When Ba2Ag2Zn3 (space group C2/m, #12) is calculated with r2SCAN, the colour CIELAB (L*) is 80, the colour CIELAB (a*) is 3, the colour CIELAB (b*) is 2 and the colour CIELAB (C*) is 3.